According to r²SCAN, NdBN2 (space group R-3c) has a formation energy of -1.54 eV/atom.